Computed values

The (010) surface of ZnInNO in Pmc21 (5.8 Å film) was studied in HISS+SOC (remark: doubtful: the cells may differ in a second way, such as a distortion that only some of them made, so their differences needn't come from the stated change), where its computed lowest direct bandgap equals 2.651 eV.
Within r2SCAN+D3(BJ), the (10-10) surface plane of Ti₂N in P-31m (11.8 Å slab) is found to have a work function of 3.18 eV.